DFT results

Within HSE06 on r2SCAN geometries, a Zn atom (neighbours O at 1.91, 2.06, 2.06 and 2.22 Å; H at 1.61 Å; nearest metal In at 2.94 Å; 1.61 Å from the defect) at interstitial H (charge 0; as H on metal; nearest metals Zn at 1.6 Å, In at 2.0 Å, Zn at 2.5 Å, Zn at 2.7 Å and Ga at 3.0 Å) in InGaZnO4 in the amorphous phase (remark: a learned potential made the glass; the structure isn't a minimum in HSE06; the isotropic part lacks core polarization; this form is never the stable one in HSE06) is found to have a contact hyperfine coupling to the Zn-67 nucleus of -5.4 MHz, a smallest-magnitude ⁶⁷Zn A-tensor principal component of -11.9 MHz, a ⁶⁷Zn hyperfine tensor eigenvalue of second-largest magnitude of 17.0 MHz and a ⁶⁷Zn hyperfine principal value (largest in magnitude) of -21.2 MHz.